Simulation summary

Sr2Bi2O7 in Imma
functional: r²SCAN
mean phonon frequency ⟨ω⟩ for Sr atoms: 125 cm⁻¹
mean phonon frequency ⟨ω⟩ for Bi atoms: 157 cm⁻¹
mean phonon frequency ⟨ω⟩ for O atoms: 381 cm⁻¹

Ra2MgMoO6 in Fm-3m
functional: r²SCAN
mean phonon frequency ⟨ω⟩ for Ra atoms: 91 cm⁻¹
mean phonon frequency ⟨ω⟩ for Mg atoms: 261 cm⁻¹
mean phonon frequency ⟨ω⟩ for Mo atoms: 273 cm⁻¹
mean phonon frequency ⟨ω⟩ for O atoms: 398 cm⁻¹

CrPdO4 in Cmmm
functional: r²SCAN
mean phonon frequency ⟨ω⟩ for Pd atoms: 271 cm⁻¹
mean phonon frequency ⟨ω⟩ for Cr atoms: 295 cm⁻¹
mean phonon frequency ⟨ω⟩ for O atoms: 482 cm⁻¹

AlFe4VSi2 in R-3m
functional: r²SCAN
mean phonon frequency ⟨ω⟩ for V atoms: 285 cm⁻¹
mean phonon frequency ⟨ω⟩ for Fe atoms: 281 cm⁻¹
mean phonon frequency ⟨ω⟩ for Al atoms: 366 cm⁻¹
mean phonon frequency ⟨ω⟩ for Si atoms: 349 cm⁻¹

Au3BiO6 in C2/m
functional: r²SCAN
mean phonon frequency ⟨ω⟩ for Bi atoms: 90 cm⁻¹
mean phonon frequency ⟨ω⟩ for Au atoms: 151 cm⁻¹
mean phonon frequency ⟨ω⟩ for O atoms: 439 cm⁻¹

GaNi2O4 in Fd-3m
functional: r2SCAN+U
average phonon frequency ⟨ω⟩: 345 cm⁻¹
Debye temp. (from avg. phonon frequency): 663 K
largest gap in the phonon spectrum: 34 cm⁻¹
zero-point vibrational energy (ZPVE): 64.2 meV atom⁻¹
gravimetric heat capacity at constant volume (298 K): 0.544 J/(g K)

AlCa2SbO6 in P21/c
functional: r²SCAN
mean phonon frequency ⟨ω⟩ for Ca atoms: 220 cm⁻¹
mean phonon frequency ⟨ω⟩ for Al atoms: 389 cm⁻¹
mean phonon frequency ⟨ω⟩ for Sb atoms: 257 cm⁻¹
mean phonon frequency ⟨ω⟩ for O atoms: 448 cm⁻¹

YMgNi4 in F-43m
functional: r²SCAN
mean phonon frequency ⟨ω⟩ for Y atoms: 156 cm⁻¹
mean phonon frequency ⟨ω⟩ for Mg atoms: 237 cm⁻¹
mean phonon frequency ⟨ω⟩ for Ni atoms: 184 cm⁻¹

GaHgSbTe in R3m
functional: r2SCAN+rVV10
average phonon frequency ⟨ω⟩: 114 cm⁻¹
Debye temp. (from avg. phonon frequency): 219 K
largest gap in the phonon spectrum: 21 cm⁻¹
zero-point vibrational energy (ZPVE): 21.2 meV atom⁻¹
gravimetric heat capacity at constant volume (298 K): 0.186 J/(g K)

PtLaO3 in Pbcm
functional: r²SCAN
average phonon frequency ⟨ω⟩: 296 cm⁻¹
Debye temp. (from avg. phonon frequency): 568 K
largest gap in the phonon spectrum: 61 cm⁻¹
zero-point vibrational energy (ZPVE): 55.0 meV atom⁻¹
gravimetric heat capacity at constant volume (298 K): 0.267 J/(g K)

K2IBr in R-3m
functional: r2SCAN+rVV10
mean phonon frequency ⟨ω⟩ for K atoms: 109 cm⁻¹
mean phonon frequency ⟨ω⟩ for I atoms: 59 cm⁻¹
mean phonon frequency ⟨ω⟩ for Br atoms: 74 cm⁻¹

Cu3AgO4 in P42/m
functional: r²SCAN
average phonon frequency ⟨ω⟩: 311 cm⁻¹
Debye temp. (from avg. phonon frequency): 597 K
largest gap in the phonon spectrum: 30 cm⁻¹
zero-point vibrational energy (ZPVE): 57.9 meV atom⁻¹
gravimetric heat capacity at constant volume (298 K): 0.444 J/(g K)

IrAgTeO6 in P-31c
functional: r²SCAN
mean phonon frequency ⟨ω⟩ for Ag atoms: 97 cm⁻¹
mean phonon frequency ⟨ω⟩ for Ir atoms: 185 cm⁻¹
mean phonon frequency ⟨ω⟩ for Te atoms: 217 cm⁻¹
mean phonon frequency ⟨ω⟩ for O atoms: 435 cm⁻¹

ZnMnScS4 in Imma
functional: r²SCAN
mean phonon frequency ⟨ω⟩ for Zn atoms: 139 cm⁻¹
mean phonon frequency ⟨ω⟩ for Mn atoms: 179 cm⁻¹
mean phonon frequency ⟨ω⟩ for Sc atoms: 207 cm⁻¹
mean phonon frequency ⟨ω⟩ for S atoms: 235 cm⁻¹

AgCsBr2 in Cmcm
functional: r2SCAN+rVV10
mean phonon frequency ⟨ω⟩ for Cs atoms: 53 cm⁻¹
mean phonon frequency ⟨ω⟩ for Ag atoms: 69 cm⁻¹
mean phonon frequency ⟨ω⟩ for Br atoms: 90 cm⁻¹

Pd2NiAgO6 in C2/m
functional: r2SCAN+U
mean phonon frequency ⟨ω⟩ for Ag atoms: 83 cm⁻¹
mean phonon frequency ⟨ω⟩ for Ni atoms: 291 cm⁻¹
mean phonon frequency ⟨ω⟩ for Pd atoms: 264 cm⁻¹
mean phonon frequency ⟨ω⟩ for O atoms: 457 cm⁻¹

Pd2Ni2TiHf2As4 in Pm
functional: r²SCAN
mean phonon frequency ⟨ω⟩ for Hf atoms: 117 cm⁻¹
mean phonon frequency ⟨ω⟩ for Ti atoms: 215 cm⁻¹
mean phonon frequency ⟨ω⟩ for Ni atoms: 186 cm⁻¹
mean phonon frequency ⟨ω⟩ for Pd atoms: 128 cm⁻¹
mean phonon frequency ⟨ω⟩ for As atoms: 190 cm⁻¹

Cu2GaAlTe4 in I-4
functional: r2SCAN+rVV10
mean phonon frequency ⟨ω⟩ for Cu atoms: 128 cm⁻¹
mean phonon frequency ⟨ω⟩ for Ga atoms: 163 cm⁻¹
mean phonon frequency ⟨ω⟩ for Al atoms: 282 cm⁻¹
mean phonon frequency ⟨ω⟩ for Te atoms: 119 cm⁻¹

RhBaGe3 in I4mm
functional: r²SCAN
mean phonon frequency ⟨ω⟩ for Ba atoms: 105 cm⁻¹
mean phonon frequency ⟨ω⟩ for Rh atoms: 150 cm⁻¹
mean phonon frequency ⟨ω⟩ for Ge atoms: 138 cm⁻¹

ScV3O9 in C2/c
functional: r²SCAN
mean phonon frequency ⟨ω⟩ for Sc atoms: 254 cm⁻¹
mean phonon frequency ⟨ω⟩ for V atoms: 416 cm⁻¹
mean phonon frequency ⟨ω⟩ for O atoms: 418 cm⁻¹

CuH2Se2O6 in P21/c
functional: r2SCAN+rVV10
mean phonon frequency ⟨ω⟩ for Cu atoms: 206 cm⁻¹
mean phonon frequency ⟨ω⟩ for H atoms: 1590 cm⁻¹
mean phonon frequency ⟨ω⟩ for Se atoms: 242 cm⁻¹
mean phonon frequency ⟨ω⟩ for O atoms: 437 cm⁻¹

albite AlNaSi3O8
functional: r²SCAN
mean phonon frequency ⟨ω⟩ for Na atoms: 152 cm⁻¹
mean phonon frequency ⟨ω⟩ for Al atoms: 490 cm⁻¹
mean phonon frequency ⟨ω⟩ for Si atoms: 607 cm⁻¹
mean phonon frequency ⟨ω⟩ for O atoms: 527 cm⁻¹

SnBa2Te3 in P-3m1
functional: r2SCAN+rVV10
mean phonon frequency ⟨ω⟩ for Ba atoms: 83 cm⁻¹
mean phonon frequency ⟨ω⟩ for Sn atoms: 58 cm⁻¹
mean phonon frequency ⟨ω⟩ for Te atoms: 81 cm⁻¹

YTe3 in Cmcm
functional: r2SCAN+rVV10
mean phonon frequency ⟨ω⟩ for Y atoms: 123 cm⁻¹
mean phonon frequency ⟨ω⟩ for Te atoms: 99 cm⁻¹

Co3Sc2Si in P63/mmc
functional: r²SCAN
mean phonon frequency ⟨ω⟩ for Sc atoms: 203 cm⁻¹
mean phonon frequency ⟨ω⟩ for Co atoms: 193 cm⁻¹
mean phonon frequency ⟨ω⟩ for Si atoms: 285 cm⁻¹

Y4GeTe4 in C2/m
functional: r2SCAN+rVV10
average phonon frequency ⟨ω⟩: 123 cm⁻¹
Debye temp. (from avg. phonon frequency): 235 K
largest gap in the phonon spectrum: 0 cm⁻¹
zero-point vibrational energy (ZPVE): 22.8 meV atom⁻¹
gravimetric heat capacity at constant volume (298 K): 0.232 J/(g K)

MgCu2SiS4 in I-42m
functional: r²SCAN
mean phonon frequency ⟨ω⟩ for Cu atoms: 115 cm⁻¹
mean phonon frequency ⟨ω⟩ for Mg atoms: 244 cm⁻¹
mean phonon frequency ⟨ω⟩ for Si atoms: 382 cm⁻¹
mean phonon frequency ⟨ω⟩ for S atoms: 278 cm⁻¹

NO3Br in P212121
functional: r2SCAN+rVV10
mean phonon frequency ⟨ω⟩ for N atoms: 900 cm⁻¹
mean phonon frequency ⟨ω⟩ for Br atoms: 123 cm⁻¹
mean phonon frequency ⟨ω⟩ for O atoms: 481 cm⁻¹

CuTbB5O10 in Ibam
functional: r²SCAN
mean phonon frequency ⟨ω⟩ for Tb atoms: 137 cm⁻¹
mean phonon frequency ⟨ω⟩ for Cu atoms: 210 cm⁻¹
mean phonon frequency ⟨ω⟩ for B atoms: 889 cm⁻¹
mean phonon frequency ⟨ω⟩ for O atoms: 548 cm⁻¹

Zn2K2RbF7 in I4/mmm
functional: r²SCAN
mean phonon frequency ⟨ω⟩ for Rb atoms: 107 cm⁻¹
mean phonon frequency ⟨ω⟩ for K atoms: 131 cm⁻¹
mean phonon frequency ⟨ω⟩ for Zn atoms: 194 cm⁻¹
mean phonon frequency ⟨ω⟩ for F atoms: 243 cm⁻¹

AgBiZrS4 in Imma
functional: r²SCAN
mean phonon frequency ⟨ω⟩ for Ag atoms: 71 cm⁻¹
mean phonon frequency ⟨ω⟩ for Bi atoms: 78 cm⁻¹
mean phonon frequency ⟨ω⟩ for Zr atoms: 144 cm⁻¹
mean phonon frequency ⟨ω⟩ for S atoms: 227 cm⁻¹

Ni5Mn3 in Cmmm
functional: r²SCAN
mean phonon frequency ⟨ω⟩ for Mn atoms: 215 cm⁻¹
mean phonon frequency ⟨ω⟩ for Ni atoms: 202 cm⁻¹